the Σ9 (110) twist grain boundary in bcc Ta by r2SCAN (remark: may include another fault beside the boundary) -> nearest-neighbour Ta–Ta spacing (minimum) 2.80 Å